Simulation summary

zero-bias MIM junction of FE Hf0.5Zr0.5O2(001) (Pca2_1) with Mo(110) on both sides, 8 cation planes thick, ordered alloy, bcc Mo strained to fit the film, abrupt single-domain model, polarization counted from cubic fluorite, with 1/2 F added for each outermost cation at its top interface, polarized away from the top interface; PBEsol on r²SCAN+rVV10 geometries (remark: not checked against measurements); top-interface CBO shift from the stoichiometric-interface value -0.20 eV